Simulation summary

Compound, Symmetry, Theory, Remark, Result
Y2CrAlO6, P4/mmm, HSE, not the ground state, GH 132.3 GPa; E_VRH 329.9 GPa; elastic constant C11 390.9 GPa; elastic constant C12 157.6 GPa; elastic constant C13 104.3 GPa; elastic constant C33 443.1 GPa
Nb3CrN4, R-3m, SevenNet-l3i5 (machine-learned potential), -, GH 33.57 GPa; E_VRH 96.86 GPa; elastic constant C11 332.8 GPa; elastic constant C12 247.2 GPa; elastic constant C13 265.1 GPa; elastic constant C33 316.1 GPa
Nb4Sn3, I4/mmm, PET-OMat-S (machine-learned potential), -, GH 62.59 GPa; E_VRH 162.2 GPa; elastic constant C11 202.7 GPa; elastic constant C12 112.3 GPa; elastic constant C13 87.05 GPa; elastic constant C33 212.7 GPa
Zr2SiC, P63/mmc, MACE-MPA-0 (machine-learned potential), -, GH 94.45 GPa; E_VRH 231.9 GPa; elastic constant C11 256.3 GPa; elastic constant C12 85.86 GPa; elastic constant C13 87.83 GPa; elastic constant C33 242.7 GPa
PtNi2Ge, #119, MACE-MPA-0 (machine-learned potential), -, GH 42.97 GPa; E_VRH 120.0 GPa; elastic constant C11 229.4 GPa; elastic constant C12 192.0 GPa; elastic constant C13 168.2 GPa; elastic constant C33 217.6 GPa
IrCo2NiGe4, Pm, MACE-MPA-0 (machine-learned potential), -, GH 62.91 GPa; E_VRH 164.8 GPa; polycrystalline Poisson's ratio ν (Hill average) 0.310; vL (polycrystal) 4.849 km s⁻¹; aggregate shear-wave velocity VS 2.546 km s⁻¹; elastic Debye temperature θD 350.9 K
RbMgCrF6, P312, PET-OMat-S (machine-learned potential), -, GH 16.00 GPa; E_VRH 41.65 GPa; elastic constant C11 75.13 GPa; elastic constant C12 34.09 GPa; elastic constant C13 19.05 GPa; elastic constant C33 40.95 GPa
WMo3, #10, EAM (force field), -, GH 132.6 GPa; E_VRH 344.9 GPa; polycrystalline Poisson's ratio ν (Hill average) 0.301; vL (polycrystal) 6.118 km s⁻¹; aggregate shear-wave velocity VS 3.265 km s⁻¹; elastic Debye temperature θD 433.2 K
Mg3CdO4, Cmmm, GGA-PBEsol, -, GH 91.15 GPa; E_VRH 228.0 GPa; maximum zone-centre phonon frequency ω_max of the modelled cell 563.7 cm-1; polycrystalline Poisson's ratio ν (Hill average) 0.251; vL (polycrystal) 7.404 km s⁻¹; aggregate shear-wave velocity VS 4.272 km s⁻¹
Ta2Sb2SO, P-1, MACE-MPA-0 (machine-learned potential), -, GH 25.79 GPa; E_VRH 67.31 GPa; polycrystalline Poisson's ratio ν (Hill average) 0.305; vL (polycrystal) 3.241 km s⁻¹; aggregate shear-wave velocity VS 1.716 km s⁻¹; elastic Debye temperature θD 208.1 K
Hf5CrCo4, #123, PET-OMat-S (machine-learned potential), -, GH 59.93 GPa; E_VRH 157.6 GPa; elastic constant C11 234.6 GPa; elastic constant C12 112.4 GPa; elastic constant C13 94.40 GPa; elastic constant C33 208.2 GPa
ZrPb2, #70, SevenNet-l3i5 (machine-learned potential), -, GH 23.26 GPa; E_VRH 62.47 GPa; polycrystalline Poisson's ratio ν (Hill average) 0.343; vL (polycrystal) 3.102 km s⁻¹; aggregate shear-wave velocity VS 1.518 km s⁻¹; elastic Debye temperature θD 167.7 K
Zr6SiSb2, P-62m, PET-OMAD-S (machine-learned potential), -, GH 50.53 GPa; E_VRH 131.2 GPa; elastic constant C11 174.9 GPa; elastic constant C12 76.66 GPa; elastic constant C13 84.51 GPa; elastic constant C33 138.1 GPa
LaNiO6Br, P312, GGA-PBEsol, not the ground state; doubtful: two programs disagree under PBEsol, GH 50.93 GPa; E_VRH 135.9 GPa; elastic constant C11 231.0 GPa; elastic constant C12 121.9 GPa; elastic constant C13 90.46 GPa; largest local spin magnetic moment μ_spin 1.506 μ_B
CaHfN2, I41/amd, PET-MAD-S 1.6 (machine-learned potential), -, GH 65.82 GPa; E_VRH 174.9 GPa; elastic constant C11 362.9 GPa; elastic constant C12 88.84 GPa; elastic constant C13 74.50 GPa; elastic constant C33 331.0 GPa
Al2W5, #166, PET-MAD-S 1.6 (machine-learned potential), -, GH 89.04 GPa; E_VRH 232.7 GPa; elastic constant C11 376.6 GPa; elastic constant C12 158.2 GPa; elastic constant C13 87.61 GPa; elastic constant C33 388.5 GPa
Hf6SnSi, #200, PET-OMAD-S (machine-learned potential), -, GH 47.33 GPa; E_VRH 124.7 GPa; elastic constant C11 222.0 GPa; elastic constant C12 59.36 GPa; elastic constant C44 32.41 GPa; polycrystalline Poisson's ratio ν (Hill average) 0.317
SrSn2Se3, #71, PET-OMAD-S (machine-learned potential), -, GH 17.71 GPa; E_VRH 47.24 GPa; polycrystalline Poisson's ratio ν (Hill average) 0.334; vL (polycrystal) 3.559 km s⁻¹; aggregate shear-wave velocity VS 1.778 km s⁻¹; elastic Debye temperature θD 196.1 K
Ta4W5, #139, MACE-MPA-0 (machine-learned potential), -, GH 107.8 GPa; E_VRH 290.1 GPa; elastic constant C11 476.9 GPa; elastic constant C12 230.9 GPa; elastic constant C13 222.2 GPa; elastic constant C33 506.0 GPa
MgSb2O6, #162, SevenNet-l3i5 (machine-learned potential), -, GH 57.84 GPa; E_VRH 147.9 GPa; elastic constant C11 262.3 GPa; elastic constant C12 116.8 GPa; elastic constant C13 53.15 GPa; elastic constant C33 127.1 GPa
LuCdSn2, #129, PET-OMAD-S (machine-learned potential), -, GH 26.18 GPa; E_VRH 69.39 GPa; elastic constant C11 94.33 GPa; elastic constant C12 65.53 GPa; elastic constant C13 46.67 GPa; elastic constant C33 91.61 GPa
antifluorite Rb2O, -, GGA-PBEsol, -, GH 9.99 GPa; E_VRH 26.70 GPa; elastic constant C11 63.12 GPa; elastic constant C12 9.33 GPa; elastic constant C44 4.38 GPa
La3In3ZrTe8, #166, GGA-PBEsol, -, GH 18.78 GPa; E_VRH 45.39 GPa; elastic constant C11 49.53 GPa; elastic constant C12 10.92 GPa; elastic constant C13 16.77 GPa; elastic constant C33 45.89 GPa
RhMn3Ag2, #38, PET-OMat-S (machine-learned potential), not the ground state, GH 31.65 GPa; E_VRH 85.38 GPa; polycrystalline Poisson's ratio ν (Hill average) 0.349; vL (polycrystal) 4.009 km s⁻¹; aggregate shear-wave velocity VS 1.932 km s⁻¹; elastic Debye temperature θD 257.8 K
TaRh, #129, PET-OMat-S (machine-learned potential), -, GH 57.13 GPa; E_VRH 156.9 GPa; elastic constant C11 256.3 GPa; elastic constant C12 226.1 GPa; elastic constant C13 164.8 GPa; elastic constant C33 244.6 GPa
CdZn6Se7, #160, PET-OMat-S (machine-learned potential), -, GH 24.74 GPa; E_VRH 64.31 GPa; elastic constant C11 91.22 GPa; elastic constant C12 36.30 GPa; elastic constant C13 31.23 GPa; elastic constant C33 101.9 GPa
K2LaReN4, #82, PET-OMat-S (machine-learned potential), doubtful: it relaxed to a cell whose proportions differ from the given one's by over 8%, GH 13.72 GPa; E_VRH 37.04 GPa; elastic constant C11 75.39 GPa; elastic constant C12 22.18 GPa; elastic constant C13 36.64 GPa; elastic constant C33 40.88 GPa
Zr3C, #182, GGA-PBEsol, -, GH 54.52 GPa; E_VRH 143.5 GPa; elastic constant C11 209.3 GPa; elastic constant C12 91.02 GPa; elastic constant C13 88.99 GPa; elastic constant C33 214.7 GPa
Ag2CdPbSSe3, #38, MACE-MPA-0 (machine-learned potential), -, GH 7.08 GPa; E_VRH 20.07 GPa; polycrystalline Poisson's ratio ν (Hill average) 0.418; vL (polycrystal) 2.939 km s⁻¹; aggregate shear-wave velocity VS 1.105 km s⁻¹; elastic Debye temperature θD 121.8 K
MgRh4Al3, #141, PET-MAD-S 1.6 (machine-learned potential), -, GH 108.3 GPa; E_VRH 267.3 GPa; maximum zone-centre phonon frequency ω_max of the modelled cell 391.0 cm-1; configurational energy (P4/mmm ordering taken as zero) -0.706 meV per atom; polycrystalline Poisson's ratio ν (Hill average) 0.234; vL (polycrystal) 6.261 km s⁻¹
Co6HfTiNbSi6, #42, PET-OMat-S (machine-learned potential), -, GH 90.86 GPa; E_VRH 234.5 GPa; polycrystalline Poisson's ratio ν (Hill average) 0.291; vL (polycrystal) 6.564 km s⁻¹; aggregate shear-wave velocity VS 3.566 km s⁻¹; elastic Debye temperature θD 503.3 K
CuNiSn, #189, MACE-MPA-0 (machine-learned potential), -, GH 17.03 GPa; E_VRH 48.68 GPa; elastic constant C11 158.4 GPa; elastic constant C12 135.9 GPa; elastic constant C13 84.79 GPa; elastic constant C33 131.9 GPa